Calculated properties

r²SCAN+D4 predicts that CuHgAlBr6 (C2) has a volumetric mass density of 4.62 g/cm3.
r²SCAN+rVV10 gives CdCl2·H2O (Pnma) a net magnetization of 0.00 μB/atom.
r²SCAN, for the best-conducting or the mean polarisation gives K2MgPd2 (P4/nmm) a first plasmon energy Ep (best-conducting or mean polarisation) of 5.56 eV.
r²SCAN+rVV10 gives NaBP2O7 (Pcca) a computed bandgap of 6.58 eV.
r²SCAN with spin-orbit coupling predicts that AgBiHgI6 (C2) has a r²SCAN spin-splitting energy ΔE at the VBM of 6 meV, a Rashba parameter at the VBM (r2SCAN) of 0.12 eV Å, a uniaxial share of the spin texture around the valence band maximum, calculated with r2SCAN of 76 %, an overall proportion of VBM spin polarization along one axis from r2SCAN of 70 % and a r2SCAN spin splitting at the conduction band minimum of 279 meV.
r2SCAN predicts that KB2F7 (C2) (remark: without LO-TO splitting) has a highest optical phonon frequency at Γ of 1225 1/cm.
r2SCAN gives NiPdZn2 (Pmmm) a smallest principal value of the phonon-limited resistivity tensor at 300 K of 2.94 micro-ohm cm.
r2SCAN predicts that LuCoSi3 (Cmmm) has a volumetric mass density of 6.77 g/cm3, a formation energy with respect to competing phases of 10 meV per atom, a cohesive energy of 5.21 eV per atom and a density of states at the Fermi level of 0.44 per eV per atom.
r2SCAN gives NaMoO3 (Pnma) an optical transmission window width above the lowest-energy plasmon of 1.27 eV, a photon-energy span of the hyperbolic band of 0.00 eV, a chroma of 78, a color coordinate L* of 62, an a* (+ red, − green) of 53 and a b* color value (+ yellow, − blue) of 58.
r2SCAN gives Rb4MgMoN4 (I222) a volumetric mass density of 4.13 g/cm3, a formation energy with respect to competing phases of 76 meV per atom and a cohesive energy of 3.38 eV per atom.
r²SCAN+rVV10 predicts that Tc4O11F6 (P-1) (gap: G0W0, wavelength: 589, thickness: 500) has a computed Kane energy at the minimum direct band gap of 0.03 eV.
HSE06 gives LiMgBN2 (I-4m2) a high-frequency relative permittivity of 2.93, a lowest optical phonon frequency at Γ of 258 1/cm and a highest Γ-point phonon frequency including LO–TO splitting of 1885 1/cm.
r2SCAN predicts that AgHgPS4 (Pc) has a volume of 22.3 Å³/atom.
HSE06+D3 predicts that Ga(NH3)H3 (Pmn21) has a computed Eg^dir of 6.35 eV, a volumetric mass density of 1.72 g/cm3 and a formation energy with respect to competing phases of 31 meV per atom.
r²SCAN+rVV10 predicts that K2WSe4 (Pnma) has a lowest optical phonon frequency of 18 1/cm, a highest Γ-point phonon frequency including LO–TO splitting of 331 1/cm and a K vibrational wavenumber (in phase with its own images) of 97 1/cm.
r2SCAN gives CsCl-type YbZn a ρph(300 K) along the best-conducting direction (r2SCAN) of 11.65 micro-ohm cm, a r2SCAN electrical resistivity anisotropy ratio (max/min) of 1, an electrical resistivity due to phonon scattering at 77 K, calculated with Ziman's formula and the r2SCAN functional of 2.33 micro-ohm cm, a temperature coefficient of the phonon-limited resistivity at 300 K in r2SCAN of 0.35 % per K, a Drude scattering time τ at 300 K of 21.5 fs and an intraband plasma energy at the r2SCAN level of 4.42 eV.
r²SCAN+rVV10 with independent particles and HSE06's gap, where absorption reaches 1 per μm gives CsSnBr2Cl (P4/mmm) an absorption onset (α = 1 μm⁻¹) of 0.77 eV.
HSE06, of the electrons alone, at long wavelengths gives Hg2SO4 (C2) a n_max − n_min of 0.421 and a n of 1.823. Measurements on Hg2SO4 (P2/c) find a refractive index of 1.81 (at 589 nm, middle principal value).
r2SCAN gives Li2Al3O4N (R-3m) an absorption length at 30.4 nm (TDDFT) of 23.9 nm, an absorption length at 58.4 nm (TDDFT) of 4.8 nm, a TD-DFT reflectivity R at λ = 30.4 nm of 1.04 % and a TD-DFT reflectivity R at λ = 58.4 nm of 34.3 %.
r2SCAN gives LiCa4Al3N6 (C2) a volume of 12.9 Å³/atom.
optB86b-vdW predicts that Bi2InAlSe5 (P3m1) has a volumetric mass density of 6.59 g/cm3 and a formation energy with respect to competing phases of 89 meV per atom.
r²SCAN+rVV10 gives Rb3CuSe2 (R-3c) a principal component of the electric field gradient at the copper nucleus of -9.54 10²¹ V/m², an EFG asymmetry parameter η at Cu of 0.00, a ⁶³Cu NQR frequency of 25.37 MHz and a ⁶³Cu quadrupole coupling constant of 50.74 MHz.
HSE06 predicts that In2AsSeBr (Cmc21) has a volume of 33.7 Å³/atom.
r²SCAN, of the electrons alone, at long wavelengths predicts that Na2GaAlSi2O8 (P-4) has a n of 1.554 and a n_max − n_min of 0.016.